At the HSE level, Ba4BiInO8 in C2/m shows a net magnetization of 0.00 μB per atom. At the HSE level, KNdPdO3 in C2/m (remark: 4f moments left out) shows a net magnetization of 0.00 μB per atom. At the r2SCAN+D4 level, Lu2SiI2 in R-3m shows a net magnetization of 0.00 μB per atom. At the r2SCAN+D4 level, GeSiTe3 in P-31m shows a net magnetization of 0.00 μB per atom.